Compound, Symmetry, Case, Functional, Remark, Result
BN, F-43m, "interstitial As, charge -1, no free-carrier scattering, 1e20 defects/cm³", HSE06 (partly with r2SCAN force constants) + T-matrix and Boltzmann transport, "the same calculation in r2SCAN missed its lab check on dopants that give free carriers; the defect's scattering is probably a little low; from a small supercell, whose images affect the defect strongly", lattice thermal conductivity at 300 K with defect scattering from force-constant changes only (defect mass neglected) 371 W/(m K)
IGZO (ZnInGaO4), R3m, "iron in an interstitial position (Fe_{i}), ordered host, defect charge +3, spin moment 5 μ_B per defect, carrier scattering of phonons omitted, defect density 1E20/cm³, direction-averaged", HSE06 (partly with r2SCAN force constants) + T-matrix and Boltzmann transport, "the same calculation in r2SCAN missed its lab check on dopants that give free carriers; the defect's scattering is probably a little low; leaves out scattering by the defect's spin or reorientation; the real, disordered material conducts heat much less well", lattice thermal conductivity at 300 K with defect scattering from force-constant changes only (defect mass neglected) 16.5 W/(m K)
3C-carborundum, F-43m, "silver replacing carbon (Ag_{C}), q = +3, defect density 1×10²⁰ cm⁻³, without phonon-carrier scattering", r2SCAN + T-matrix and Boltzmann transport, this method missed its lab check on dopants that give free carriers, lattice thermal conductivity κ_L at 300 K in the mass-only approximation for defect scattering 202 W/(m K)
α-gallia, -, "indium replacing gallium (In_{Ga}), N_defect = 1E+20 cm-3, zero defect charge", r2SCAN + T-matrix and Boltzmann transport, this method missed its lab check, in-plane (⊥ c) lattice thermal conductivity at 300 K 15.3 W/(m K); κ_ph(300 K) along c 15.9 W/(m K)
α-aluminium oxide, R-3c, "tungsten replacing aluminum (W_{Al}), defect conc. 1E20/cm³, zero charge, 3 unpaired e⁻, directional avg.", PBEsol (partly with r2SCAN force constants) + T-matrix and Boltzmann transport, the same calculation in r2SCAN missed its lab check; leaves out scattering by the defect's spin or reorientation; may not be converged in the phonon mesh, lattice thermal conductivity κ_L at 300 K in the mass-only approximation for defect scattering 26.0 W/(m K); lattice thermal conductivity at 300 K with defect scattering from force-constant changes only 32.3 W/(m K)
C, Fd-3m, "Re on C's site, charge -1, no free-carrier scattering, 1e20 defects/cm³", PBEsol (partly with r2SCAN force constants) + T-matrix and Boltzmann transport, "the same calculation in r2SCAN missed its lab check on dopants that give free carriers; from a small supercell, whose images affect the defect strongly", κ_ph at 300 K for a 20 nm phonon-boundary scattering length 63.0 W/(m K); κ_ph at 300 K for a 100 nm phonon-boundary scattering length 168 W/(m K); κ_ph at 300 K for a 1000 nm phonon-boundary scattering length 311 W/(m K)
wurtzite aluminium nitride, P6_3mc, "vanadium replacing aluminum, q = +2, defect density 1×10²⁰ cm⁻³, without phonon-carrier scattering, orientational average", PBEsol (partly with r2SCAN force constants) + T-matrix and Boltzmann transport, the same calculation in r2SCAN missed its lab check on dopants that give free carriers, lattice thermal conductivity κ_L at 300 K in the mass-only approximation for defect scattering 225 W/(m K)
cubic gallium(III) antimonide, -, "magnesium replacing gallium (Mg_{Ga}), q = -1, defect density 1×10²⁰ cm⁻³, without phonon-carrier scattering", PBEsol (partly with r2SCAN force constants) + T-matrix and Boltzmann transport, the same calculation in r2SCAN missed its lab check on dopants that give free carriers; the defect's scattering is probably a little low; the host's gap nearly or wholly closes in this functional, κ_ph at 300 K for a 20 nm phonon-boundary scattering length 3.40 W/(m K); κ_ph at 300 K for a 100 nm phonon-boundary scattering length 6.53 W/(m K); κ_ph at 300 K for a 1000 nm phonon-boundary scattering length 11.4 W/(m K)